Computed values

Compound	Symmetry	System	Theory	Remark	Result
CoFe	Pm-3m	in shear on (112) along [-1-11], other stresses relaxed	GGA-PBEsol	-	shear force per unit deformed area at 19.2% shear strain 6.47 GPa; shear force per unit deformed area at 21% shear strain 6.11 GPa
α-alumina	R-3c	Hf_Al–Zr_Al center, charge +1, spin 1/2, about C3 symmetry, nucleus: Zr with 6 O at 2.02 to 2.18 Å, part of the defect and with the most spin	DD-PBE0 on HSE06 geometries	-	net spin within the atom's Voronoi cell 0.451 electrons
H-Ge(111) surface with each top Ge atom singly terminated	-	etch step H(g) → H (on the site's own Ge), with the surface's Ge-Ge (the named bond) parted (the first reaction of H• near the Ge-Ge back bond of (*Ge)2GeH2; once the site has reacted with 1 H2), simulation box with 1.25 nm² in-plane area	r2SCAN+rVV10	its k-points omit Γ, so the gap may be too wide	vacuum-aligned HOMO level of the starting slab -4.74 eV; lowest unoccupied level of the slab relative to the vacuum level before reaction -3.20 eV
elementary step CH2* → CH* + H* on the Si-terminated (10-12) surface of TaSi2 at a preadsorbed Si coverage of 15.7 nm⁻²	-	slab area 1.53 × 10⁻¹⁴ cm² per cell	rev-vdW-DF2	this method missed its lab check on clean surfaces' barriers; the layer has a lower arrangement that the search missed; the barrier may be too high, as the path starts above the reactants' lowest state; the surface itself rearranges; the layer is metastable; only an estimate, as no saddle converged	intrinsic activation energy of the surface step, from the adsorbed reactant 1.76 eV; ΔEa,app (covered − clean), with gas-phase reference states 0.51 eV
amorphous Al2O3 on an amorphous InGaZnO4 substrate	-	O atom (bonded to 3 Al at 1.72 to 1.93 Å; 2.9 Å from the defect's centre; 2.9 Å into the amorphous Al2O3 from the interface) at an O vacancy with 2 N in place of 2 O beside it (charge +3; spin moment 1 μB; 0.5 Å into the amorphous Al2O3 from the interface) in a stack	r2SCAN ΔSCF on HSE06 geometries	atoms' shifts narrowly missed their lab check; one small model of the interface; the mean of any spin-split line; includes a wider rearrangement of the stack; an unsure alignment; atoms move off their sites	ΔEB(O 1s) referenced to the average line position inside the a-Al2O3 layer without the defect 0.91 eV
silicon dangling bond with two Si neighbors and one O neighbor, near the interface between Si(001) and HfO2	-	0.6 Å into the Si from interface 2, the lower (001) face of Si against HfO2, total charge 0, reaction: Si• + HCl → Si-Cl + H	RPBE	one path at one site in one model; not checked against measurements	asymptotic reaction energy (separated reactants to separated products) 1.11 eV
HF2⁻-mediated scission of the Sn–O bond of Sn(OH)3–OIn(OH)2(H2O) in water (cluster model for In/Ga/Zn/Sn oxides like IGZO and ITO)	-	pathway with the entering group first bound to the metal, at 1 M etchant with 3 more explicit waters	r2SCAN-D4/SMD//B3LYP-D4	this method missed its lab check; includes the metal's uptake of water; the metal may hold too few waters; forms with a further bridge, which can be much lower, were left out	ΔGRC relative to isolated reactants (T = 25 °C) -104.1 kJ mol⁻¹; Gibbs energy of activation Δ‡G for TS1 measured from the isolated reactants (formation of the Sn-F bond, 25 °C) -79.2 kJ mol⁻¹; Gibbs free energy change ΔG on going from the separated reactants to the second TS (Sn–F bond formation) at 25 °C -96.9 kJ mol⁻¹
Mo3Si	Pm-3n	C trapped at a vacancy of Si, C next to 6 Mo	r2SCAN meta-GGA	-	shortest C-Mo interatomic distance 2.13 Å; off-center displacement of C from the vacancy at the nearest ideal Si site 0.70 Å
indium zinc oxide (amorphous, 2 In per 1 Zn)	-	O atom (neighbours Zn at 1.92 Å (which has 5 O), Zn at 1.94 Å (4 O), In at 2.15 Å (4 O); 3.05 Å from the defect) at an O vacancy holding one H (charge +1; as H on metal; the missing O was bonded to 3 In; nearest metals In at 1.7 Å, In at 2.0 Å, In at 3.3 Å, Zn at 3.5 Å and In at 3.6 Å)	HSE06 on r2SCAN geometries	such values missed their lab check; a learned potential made the glass; includes a lasting rearrangement of the glass	electric quadrupole coupling constant C_Q of the O-17 nucleus 3.74 MHz; quadrupole asymmetry parameter η 0.22
LaAlO3 in the amorphous state	-	reaction La-O + H2 → La-H + H-O of one molecule with one La-O bond, at a typical 2.64 Å La–O bond (attacked La with CN = 7 to O, leaving O bound to 2 Al + 1 La, angles 92° and 113° to the bond), at the saddle point	r2SCAN+rVV10	a learned potential made the glass; other bonds change too; the attacked bond doesn't fully break	imaginary-mode wavenumber with the rest of the host held rigid 162 1/cm; separation between the La under attack and the departing O 2.96 Å; r(La_attacked–H_mol) for the molecule's attacking atom 2.36 Å; distance d(H–H) between the molecule's attacking atom and the atom being transferred 2.18 Å; r(leaving O···transferred H) 0.98 Å
4H-silicon carbide	-	Ir_Si, 4H polytype, charge 0, spin 1/2, on the hexagonal site of Si, about Cs symmetry, nucleus: C with 3 Si at 1.84 to 1.86 Å and 1 Ir at 2.05 Å, 2.05 Å from the atom with the most spin	r2SCAN on HSE06 geometries	in a test radical the isotropic part was over 25% off the all-electron value	isotropic ¹³C hyperfine coupling constant 37.2 MHz; dipolar part of the ¹³C hyperfine interaction, (A∥ − A_iso)/2 13.3 MHz
thermal ALD of TaN on N-terminated ε-TaN(10-11) from Ta(N(CH3)2)5, then H2, then NH3	-	doses: 10 Pa for 2 s then 100 Pa for 10 s then 100 Pa for 10 s, with 5 s purges	a mean-field microkinetic model on rev-vdW-DF2 (worse than guessing on published processes)	this model missed its lab check; the model lacks some of a nitride's states, so a lack of growth may be false; the model has no sink for the precursor's carbon, so any that stays limits growth; no growth of TaN; that may be false, as this functional puts deposition too far uphill	net N GPC at 100 °C 0.00 atoms/nm²; net Ta GPC at 100 °C 0.00 atoms/nm²; net N GPC at 200 °C 0.00 atoms/nm²; net Ta GPC at 200 °C 0.00 atoms/nm²
reaction WOF4(g) + 5/3 Si3H8(g) → WSi2(s) + 2 SiF2(g) + SiO(g) + 20/3 H2(g)	-	-	CCSD(T) with measured sublimation enthalpies and rev-vdW-DF2's formation energy of the solid	-	ΔH(298 K) of reaction -1.40 eV
amorphous 3:1:1 indium-gallium-zinc oxide	-	Ga atom (neighbours O at 1.86, 1.96, 1.97 and 2.31 Å; H at 1.55 Å; nearest metal Zn at 2.84 Å; 1.55 Å from the defect) at an O vacancy holding two H (charge 0; as two H on metals; the missing O was bonded to 1 In and 2 Ga; nearest metals Ga at 2.0 Å, Ga at 2.2 Å, In at 2.7 Å, In at 3.4 Å and In at 3.6 Å)	r2SCAN meta-GGA	not checked against measurements; a learned potential made the glass; with the core hole its sign may differ	initial-state Ga 1s core-level binding energy shift relative to the Ga average in the defect-free film 0.05 eV; defect-induced initial-state shift in the Ga 1s binding energy of the same atom 0.32 eV
amorphous In-Ga-Zn oxide (In:Ga:Zn = 2:1:2)	-	O atom (neighbours Ga at 1.82 Å (which has 4 O), Zn at 2.01 Å (4 O), In at 2.28 Å (5 O), In at 2.46 Å (6 O); 3.28 Å from the defect) at an O vacancy (charge +2; the missing O was bonded to 3 In; nearest metals In at 2.3 Å, In at 2.4 Å, In at 2.5 Å, Zn at 3.2 Å and In at 3.4 Å), 1 eV broadening, energy scale calibrated to ZnO's measured peak	LAK with a full core hole on r2SCAN geometries	such values missed their lab check; a learned potential made the glass; includes a lasting rearrangement of the glass	O K-edge onset energy (σ = 0.25 Mb) 531.95 eV; O K-edge XAS intensity-weighted average energy (IWAE, 528–548 eV) 538.27 eV; oxygen K-edge absorption peak energy (1st of 2 peaks) 534.6 eV; O K-edge photoabsorption peak location (no. 2 of 2) 538.7 eV
zirconium disilicide	Cmcm	Ir in solid solution, rich limits from the elemental reference phases or the onset of spontaneous vacancy formation, neglecting secondary compound phases	r2SCAN meta-GGA	this method missed its lab check	equilibrium activation energy for diffusion by the Si vacancy mechanism, relative to its most stable site (Zr-rich limit) 1.94 eV; activation energy for Si-vacancy-mediated diffusion at equilibrium under Si-rich conditions, referenced to the most stable site 3.52 eV
amorphous-phase Ru48Al12N40	-	melt-quench model, fixed atomic positions	LDA + Kubo-Greenwood on PBEsol geometries	the same calculation in r2SCAN missed its lab check on glasses; some light atoms bonded to each other; not fully relaxed; a learned potential made the glass	ρ_res 221 μΩ cm
hydroxylated monoclinic HfO2(-111), with 2.3 terminal OH, 2.3 bridging OH and 2.3 H2O per nm²	-	O atom (bonded to H and C, and to Hf of the surface) of intact adsorbed EtOH, coverage 0.76 per nm²	HSE06 ΔSCF on r2SCAN+rVV10 geometries	its lab check passed, but had no case like this	O 1s core-level binding energy (CLBE, from the surface's pre-adsorption vacuum level, aligned to one measured peak) 538.40 eV; ΔBE(O 1s) vs. the substrate peak 3.68 eV
amorphous SiO2 on an amorphous InGaZnO4 substrate (structural model 2)	-	O vacancy with added 2 H (charge +4; 0.2 Å into the amorphous SiO2 from the interface; nearest its centre are H at 0.9 Å, O at 1.7 Å and O at 1.8 Å) in a stack	PBEsol on HSE06 geometries	atoms' shifts narrowly missed their lab check; one small model of the interface; atoms move off their sites; the passivant doesn't stay bonded at the defect	change in initial-state In 3d binding energy caused by the defect at one atom 3.9 Å from its centre 0.97 eV; change in initial-state O 1s binding energy caused by the defect at one atom 4.3 Å from its centre 0.84 eV; change in initial-state Zn 2p binding energy caused by the defect at one atom 4.4 Å from its centre 1.02 eV; change in initial-state O 1s binding energy caused by the defect at one atom 4.8 Å from its centre 2.11 eV; change in initial-state In 3d binding energy caused by the defect at one atom 4.8 Å from its centre 1.16 eV; change in initial-state O 1s binding energy caused by the defect at one atom 4.9 Å from its centre 2.14 eV
amorphous 5:1:6 indium-gallium-zinc oxide	-	In atom (bonded to 5 O; 2.64 Å from the defect) at an O vacancy holding one H (charge -1; as H on metal; the missing O was bonded to 3 In and 1 Ga; nearest metals In at 2.2 Å, In at 2.6 Å, Ga at 2.7 Å, In at 2.8 Å and In at 3.3 Å)	LAK on r2SCAN geometries	such values missed their lab check, which had only other elements; a learned potential made the glass; it may ionize in a larger cell; metals trap two of the electrons, and in HSE06 such forms are almost never as stable as charge +1	nuclear quadrupole interaction constant C_Q(¹¹⁵In) -326 MHz
wurtzite zinc oxide	P63mc	Ga_Zn–Vac_O center, total magnetic moment 0 μB for q = +3 and 1 μB for q = +2, metastable configuration at q = +3	DD-r2SCAN	one charge is never the lowest (negative U); the pair isn't bound at some charges; from an extrapolated curve; such values missed their lab check	relaxation energy in charge state +2, from the equilibrium geometry of charge state +3 1.23 eV; SHR in charge state +2, from the geometry of charge state +3 53
InAlP2(P-4m2):Te_P 1.56%, 3.4×10²⁰ cm⁻³	-	non-SOC calculation, ordered alloy host at its undoped r2SCAN lattice constants, periodic neutral impurity array	r2SCAN meta-GGA	not checked against measurements	VBM shift upon doping, with host-core alignment -0.018 eV; VBM spectral weight 99 %; Te character of the VBM 1.2 %; host-core-aligned shift of the conduction band minimum (CBM) with doping -0.040 eV; conduction-band-edge spectral weight after doping 97 %; Te-projected weight of the conduction-band edge 1.1 %
Co atom inserted into amorphous TeO2	-	lowest-energy site per supercell, averaged over supercells	PBEsol on r2SCAN geometries	not checked against measurements; a learned potential made the glass; charge or spin leaves the guest in some cells; this method may prefer other sites	(2+/+) level relative to the valence band maximum 1.42 eV; (+/0) level relative to the valence band maximum 1.55 eV
the gas-phase ligand exchange NbI5 + BCl3 → NbClI4 + BCl2I	-	-	PW6B95-D3(BJ)//ωB97X-D3(BJ)	not checked against measurements	enthalpy of the singlet transition state for step 2 of 2 relative to the separated reactants at 298 K 15.3 kJ mol⁻¹
wurtzite gallium nitride	P63mc	Li_Ga–Sc_Ga center, charge 0, spin 1, about Cs symmetry, nucleus: N with 3 Ga at 1.94 to 1.96 Å and 1 Li at 2.22 Å, with the most spin, mean of 2 alike	HSE06 hybrid DFT	-	p-orbital spin population in the atom's PAW sphere 0.502 electrons
hydroxylated monoclinic ZrO2(001) with 7.5×10¹⁴ bridging OH/cm², after adsorbing 5.6×10¹⁴ HF/cm²	-	periodic surface cell, 1.07 nm² in area	r2SCAN+rVV10	a lower structure may exist; a rebuilt layer, which a real surface needn't reach	mean QTAIM (Bader) atomic charge in the starting surface, surface O subsequently bonded to 1 added H -1.27 e; mean net atomic charge (Bader) after modification, surface O with 1 added H neighbors -1.28 e; average backbond length to Zr before the modification for surface O bound to 1 of the added H (intact backbonds only) 2.032 Å; final mean length of surviving O–Zr back bonds at surface O coordinated by 1 added H 2.194 Å
clean (100)-oriented TiN surface	-	surface Ti atom (bonded to 5 N and H, and to Si of the adsorbate; 0.1 Å below the adsorbate-free surface's top heavy atom) beside the adsorbed product of the step Si2H6 → SiH3* + SiH3*, adsorbed at an areal density of 0.86/nm²	r2SCAN+rVV10	the product may have lower forms	shortest Ti–N bond length 2.07 Å; longest Ti–N bond 2.14 Å; titanium–hydrogen bond length 2.08 Å; Ti–Si bond length to the adsorbate 3.04 Å
indium zinc oxide (amorphous, 1 In per 2 Zn)	-	Zn atom (with a share of the trapped electrons; neighbours O at 1.95, 1.99 and 2.08 Å; nearest metal Zn at 2.48 Å; 1.68 Å from the defect) at an O vacancy (charge 0; the missing O was bonded to 4 Zn; nearest metals Zn at 1.6 Å, Zn at 1.7 Å, Zn at 1.8 Å, Zn at 2.4 Å and Zn at 3.4 Å)	r2SCAN meta-GGA	a learned potential made the glass	increase in s-electron count within the atomic sphere relative to the same atom without the defect 0.05
adsorbate-free Pt (111) facet	-	C atom (bonded to 3 F and C; C-F 1.33 to 1.35 Å, C-C 1.53 Å) of intact adsorbed hexafluoroacetylacetone (enol), adsorbed at an areal density of 0.94/nm²	r2SCAN ΔSCF on r2SCAN+rVV10 geometries	not checked against measurements	core-level C 1s binding-energy shift (relative to C bonded to 3 F and C in gaseous Hhfac, 1.32, 1.34, 1.35 and 1.54 Å from its heavy neighbours, after adding the adsorbate-free surface's work function) -2.08 eV; initial-state part of the C 1s shift (relative to C bonded to 3 F and C in gaseous Hhfac, 1.32, 1.34, 1.35 and 1.54 Å from its heavy neighbours, after adding the adsorbate-free surface's work function) 0.09 eV; final-state (screening) part of the C 1s shift (relative to C bonded to 3 F and C in gaseous Hhfac, 1.32, 1.34, 1.35 and 1.54 Å from its heavy neighbours, after adding the adsorbate-free surface's work function) -2.17 eV
Ge-site-doped SiGe (F-43m) with 3.7×10²⁰ S atoms per cm³ (1.56% of that sublattice)	-	ordered alloy phase, neutral dopant superlattice, r2SCAN cell parameters of the undoped host, -43m symmetry at the dopant	r2SCAN meta-GGA	not checked against measurements; another form is close in energy, and other methods may prefer it	interatomic distance from S averaged over its first nearest neighbors (1NN) 2.473 Å; displacement of the S atom from its ideal lattice site 0.00 Å; average nearest-neighbor distance of the replaced atom in the undoped crystal 2.402 Å; mean lattice strain Δa/a on cell relaxation -0.013 %; dopant-induced linear strain normalized to dopant density -0.37 Å3; calculated energy gap change attributable purely to doping-induced lattice strain -0.001 eV
amorphous HfO2 on monolayer WSe2	-	Se atom (bonded to 3 W at 2.50 Å; 3.5 Å from the defect's centre; 1.4 Å into the monolayer WSe2 from the other interface) at a Se vacancy (charge -1; spin moment 1 μB; 1.6 Å into the monolayer WSe2 from the interface) in a stack	HSE06 ΔSCF on HSE06+D3(BJ) geometries	atoms' shifts narrowly missed their lab check; one small model of the interface; the mean of any spin-split line	Se 3d core-level shift (CLS) referenced to the same atom in the defect-free cell -0.51 eV
bare tetragonal SrTiO3(001), SrO-ended	-	recoil ejection of O from the surface, kick along the outward normal to the O atom, which has 1 O-Ti and 4 O-Sr bonds to the surface and is outermost, 1.21 nm² cell at 0 K	PBEsol on r2SCAN geometries	not checked against measurements	E_removal (neutral O to infinite separation, unrelaxed) 8.88 eV